Computed values

GaAl3O6 [R3], neutral Al monovacancy (VAl) (site 3 of 3), 70 atoms/cell / PBE / total magnetization of the cell: 3 μB / maximum atom-resolved spin moment: 0.326 μB
Zn2SSe [P3m1], Cu on the Zn site (CuZn) (next to 3 S and 1 Se), +3% biaxial strain in the (0001) plane, 1/18 doping / r²SCAN (remark: doubtful) / total magnetization of the cell: 0.979 μB / maximum atom-resolved spin moment: 0.341 μB
aluminium tantalate (AlTaO4) [C2/m], N on the O site (NO) (site 1 of 4), 1 in every 24 substituted / r²SCAN / total magnetization of the cell: 1 μB / maximum atom-resolved spin moment: 0.595 μB
cubic zinc sulphide, neutral interstitial H atom (H_i), 32 atoms/cell / vdW-DF-cx / total magnetization of the cell: 0.926 μB / maximum atom-resolved spin moment: 0.318 μB
GaAlInN3 [P3m1], neutral Ga monovacancy (VGa), 24 atoms/cell / optB88-vdW (remark: doubtful: the moment doesn't fit the electron count, so bands are partly filled on this k-mesh) / total magnetization of the cell: 2.693 μB / maximum atom-resolved spin moment: 0.440 μB
TaNbCo4 [F-43m], Ni on the Co site (NiCo), 1 in every 16 substituted / PBEsol (remark: doubtful) / total magnetization of the cell: 0.549 μB
MgGaAlO4 [Imma], Bi on the Mg site (BiMg), 1 in every 4 substituted / revTPSS (remark: doubtful) / total magnetization of the cell: 0.462 μB / maximum atom-resolved spin moment: 0.184 μB
In3GaSe3S [P3m1], P on the S site (PS), 1 in every 4 substituted / LDA (remark: doubtful: the moment doesn't fit the electron count, so bands are partly filled on this k-mesh) / total magnetization of the cell: 0.514 μB / maximum atom-resolved spin moment: 0.043 μB
gallium(II) sulfide (GaS) [P6_3mc], Bi on the S site (BiS) (site 1 of 4), 1 in every 24 substituted / LDA (remark: doubtful: the moment doesn't fit the electron count, so bands are partly filled on this k-mesh) / total magnetization of the cell: 0.737 μB / maximum atom-resolved spin moment: 0.367 μB
sodium tetrafluoroaurate (NaAuF4) [I4/mcm], neutral interstitial F (F_i), 24 atoms/cell / r²SCAN+D3(BJ) / total magnetization of the cell: 0.999 μB / maximum atom-resolved spin moment: 0.383 μB
Li4SrSe2I2 [P4/mmm], neutral I monovacancy (VI) (4-fold site), 36 atoms/cell / PBE (remark: doubtful) / total magnetization of the cell: 0.000 μB / maximum atom-resolved spin moment: 0.000 μB
Cs2PtH6 [Fm-3m], Cr on the Pt site (CrPt), 1 in every 4 substituted / PBEsol / total magnetization of the cell: 2 μB / maximum atom-resolved spin moment: 1.948 μB
SbPO5 [C2/c], F on the O site (FO) (site 3 of 3), 1 in every 20 substituted / LDA / total magnetization of the cell: 0.926 μB / maximum atom-resolved spin moment: 0.133 μB
chromium mononitride (CrN) [I4/mmm], C on the N site (CN), 1 in every 16 substituted / vdW-DF / total magnetization of the cell: 2.687 μB / maximum atom-resolved spin moment: 2.207 μB
In3Al6CN8 [P1], two solute atoms far from each other / PBEsol (remark: doubtful) / total magnetization of the cell: 0.253 μB / maximum atom-resolved spin moment: 0.110 μB
wurtzite-derived β-copper gallium oxide, neutral Ga monovacancy (VGa), 32 atoms/cell / PBEsol (remark: doubtful) / total magnetization of the cell: 3 μB
AuLaO2 [P63/mmc], Hg substituting for La, 1 in 8 / PBEsol (remark: doubtful) / total magnetization of the cell: 0.999 μB
InAlP2 [P-4m2], Si on the Al site (SiAl), 1 in every 8 substituted / PBE+D3(BJ) (remark: doubtful) / total magnetization of the cell: 0.000 μB / maximum atom-resolved spin moment: 0.000 μB
BST50 (BaSrTi2O6) [P4mm], neutral O monovacancy (VO) (site 4 of 4), 30 atoms/cell / PBEsol (remark: doubtful: the moment doesn't fit the electron count, so bands are partly filled on this k-mesh) / total magnetization of the cell: 1.069 μB / maximum atom-resolved spin moment: 0.117 μB
Tl3ClBr2 [P-6m2], neutral interstitial Tl (Tl_i), (0001) biaxial strain ε = -2.4% (indexed on the ordered crystal's axes), 24 atoms per cell / PBE (remark: doubtful) / total magnetization of the cell: 0.333 μB / maximum atom-resolved spin moment: 0.027 μB
Mg4AsBr3Cl2 [P-62m], Cu on the Mg site (CuMg) (next to 2 As and 3 Br), 6.25% Cu-doped / r²SCAN (remark: doubtful) / total magnetization of the cell: 1.002 μB
corundum-type In2O3 [R-3c], Mo substituting for In, 1 in 16 / WC (remark: doubtful: the moment doesn't fit the electron count, so bands are partly filled on this k-mesh) / total magnetization of the cell: 2.641 μB / maximum atom-resolved spin moment: 2.124 μB
Mg3S2Te [P3m1], Sb substituting for Mg (next to 1 S and 3 Te), 1 in 12 / PBE (remark: doubtful: the moment doesn't fit the electron count, so bands are partly filled on this k-mesh) / total magnetization of the cell: 0.667 μB / maximum atom-resolved spin moment: 0.184 μB
zirconium orthosilicate (ZrSiO4) [I4_1/amd], neutral Si monovacancy (VSi), 36 atoms/cell / PBEsol / total magnetization of the cell: 4 μB / maximum atom-resolved spin moment: 0.709 μB